DFT results

r2SCAN+rVV10+SOC run on Mo1 Pt5 Ta2 (Cmmm) (remark: doubtful: it includes the strain energy of another functional's geometry) finished: ΔH_mix relative to Mo3Pt5 (Cmmm) and Ta3Pt5 (Cmmm) = -117.4 meV atom⁻¹